Simulation summary

We ran PET-OMat-S (machine-learned potential) on P substituting for S in Zr2CS MAX phase (space group P63/mmc) (1 in 8) and found that its substitution energy is 0.88 eV.

When Se_Te (site 3 of 3) in a sheet of Hf₂Te₃S₃ (biaxial ε∥ = +1%, doping level 1 in 12) is calculated with PET-OMat-S (machine-learned potential), the substitution energy is -0.51 eV.

When Al_Zn in Zn₃V (space group Pm-3m) (1 in every 24 substituted) is calculated with PBE, the substitution energy is -0.54 eV.

We ran PBEsol on Fe substituting for Al in AlN (space group F-43m) (1 in 27) and found that its substitution energy is 3.90 eV.

We ran PBE on Al_C in CSi₇ (space group R3m) (1 in every 4 substituted) (remark: doubtful: it includes the strain energy of another functional's geometry) and found that its substitution energy is -1.15 eV.

When W_Mo in MoTiN₂ (space group P6₃/mmc) (1 in every 8 substituted) is calculated with r2SCAN+SOC (remark: doubtful: it includes the strain energy of another functional's geometry), the substitution energy is 0.33 eV.

We ran PBE on F substituting for O (next to 2 Ge and 1 Zr) in Zr2TiGeO8 (space group Pmmm) (1 in 24) and found that its substitution energy is -0.56 eV.

When Ta_Cr in CrSi₂ (space group I4/mmm) (1 in every 9 substituted) is calculated with r²SCAN (remark: doubtful: it includes the strain energy of another functional's geometry), the substitution energy is 0.68 eV.

When Bi_Te (next to 3 Mo) in MoTiTe₄ (space group P-6m2) (1 in every 16 substituted) is calculated with LDA (remark: doubtful: it includes the strain energy of another functional's geometry), the substitution energy is 1.31 eV.

When Al_In in InAu₂Lu (space group Fm-3m) (1 in every 8 substituted) is calculated with r²SCAN, the substitution energy is -0.17 eV.

When a vanadium dopant on a tellurium site in Cu₂Na₂TeO₆ (space group C2/m) (1 in every 4 substituted) is calculated with r²SCAN (remark: doubtful: it includes the strain energy of another functional's geometry), the substitution energy is -3.08 eV.

When Sn substituting for Fe in rhombohedral BiFeO3 (space group R3c) (1 in 6) is calculated with PBE, the substitution energy is -0.20 eV.

When S_Se (site 1 of 2) in Cd₃Se₂Te (space group P2₁) (1 in every 8 substituted) is calculated with PBEsol, the substitution energy is -0.05 eV.

When Ca substituting for Cd in Sr3CdF8 (space group Pm-3m) (1 in 4) is calculated with AM05, the substitution energy is -5.50 eV.

When Sn_As (site 2 of 5) in Ga₂In₄PAs₅ (space group P3m1) (1 in every 15 substituted) is calculated with PBEsol, the substitution energy is 1.30 eV.

We ran r2SCAN+rVV10 on a vanadium dopant on a tungsten site in MoWS₄ (space group P-6m2) (1 in every 4 substituted) (remark: doubtful: it includes the strain energy of another functional's geometry) and found that its substitution energy is -0.26 eV.

When P_Te in Zn₂SeTe (space group P3m1) (1 in every 9 substituted) is calculated with SevenNet-l3i5+D3(BJ) (machine-learned potential), the substitution energy is 0.55 eV.

When I_Se (next to 1 Pt and 2 Sn) in PtSnS₂Se₂ (space group Pm) (1 in every 8 substituted) is calculated with PBE+D3(BJ), the substitution energy is 0.15 eV.

When Te_P in Na3As-type Na₃P (1 in every 6 substituted) is calculated with SevenNet-l3i5 (machine-learned potential), the substitution energy is -1.42 eV.

When Ge_Bi in Laves phase Bi₂K (1 in every 16 substituted) is calculated with PBE (remark: doubtful: the k-mesh, or the interpolation on it, may be too coarse), the substitution energy is 0.78 eV.

We ran SevenNet-l3i5+D3(BJ) (machine-learned potential) on P substituting for Se (site 3 of 4) in Hf3ZrSe8 (space group P-3m1) (1 in 24) and found that its substitution energy is 1.64 eV.

We ran PBEsol on Al_Sn in Ge₃Sn₃N₈ (space group R-3m) (1 in every 6 substituted) and found that its substitution energy is -1.85 eV.

We ran PW91 on Mg_Ag in In₄CuAg (space group I422) (1 in every 4 substituted) (remark: doubtful: it includes the strain energy of another functional's geometry) and found that its substitution energy is -0.02 eV.

When Cd_Ga (next to 1 As and 3 Sb) in Ga₃AsSb₂ (space group P3m1) (1 in every 12 substituted) is calculated with revPBE (remark: doubtful: it includes the strain energy of another functional's geometry), the substitution energy is 0.82 eV.